HSE predicts that Ge3Se2S (P-1) (remark: doubtful: it includes the strain energy of another functional's geometry) has an excess enthalpy over a mechanical mixture of R-3m GeSe and R-3m GeS of 0.597 meV/atom.

HSE gives ordered GeSe0.5S0.5 (Cm) (remark: doubtful: it includes the strain energy of another functional's geometry) an excess enthalpy over a mechanical mixture of R-3m GeSe and R-3m GeS of 1.302 meV/atom.